First-principles data

We ran PBE+D3 on nitratine (sodium nitrate) ((0001) in-plane biaxial strain of -3%, no out-of-plane cell relaxation) and found that its E_strain is 6.999 meV/atom and its average of the two in-plane principal stresses (tension taken as positive) is -3.147 GPa.

When monoclinic potassium hexabromostannate ((001) in-plane biaxial strain of -1.5%, no out-of-plane cell relaxation) is calculated with SevenNet-l3i5 (machine-learned potential) (remark: doubtful: it relaxed to a cell whose proportions differ from the given one's by over 8%), the E_strain is 0.565 meV/atom and the average of the two in-plane principal stresses (tension taken as positive) is -0.177 GPa.

We ran MACE-MPA-0+D3(BJ) (machine-learned potential) on hexagonal ordered GaSe0.5S0.5 (space group No. 187) (-1.6% strain applied along the [1-100] axis) and found that its E_strain is 1.809 meV/atom and its uniaxial tensile stress (negative in compression) is -1.549 GPa.

We ran PET-MAD-S 1.6 (machine-learned potential) on tetragonal As2 Ni2 Sr1 (space group No. 139) (+3% equibiaxial strain in (001)) and found that its E_strain is 11.62 meV/atom and its average of the two in-plane principal stresses (tension taken as positive) is 3.289 GPa.

We ran PET-OMat-S (machine-learned potential) on orthorhombic Ba1 O6 Sr1 Zr2 (space group No. 25) (-2% strain applied along the [100] axis) and found that its E_strain is 4.810 meV/atom and its uniaxial tensile stress (negative in compression) is -5.026 GPa.

We ran rigid-ion Morse (force field) on tetragonal SrTiO3 (strontium titanate) (space group No. 99) (+1.6% equibiaxial strain in (001)) (remark: doubtful) and found that its E_strain is 4.722 meV/atom and its average of the two in-plane principal stresses (tension taken as positive) is 3.810 GPa.

When rhombohedral Cd1 Pb1 S1 Se1 (space group No. 160) (-2% strain applied along the [0001] axis) is calculated with DFT (PBEsol), the E_strain is 1.649 meV/atom and the uniaxial tensile stress (negative in compression) is -1.097 GPa.

When rhombohedral Mo6 S8 Sb1 (space group No. 148) (+1.5% equibiaxial strain in (0001)) is calculated with CHGNet 0.3.0 (machine-learned potential), the E_strain is 1.162 meV/atom and the average of the two in-plane principal stresses (tension taken as positive) is 0.606 GPa.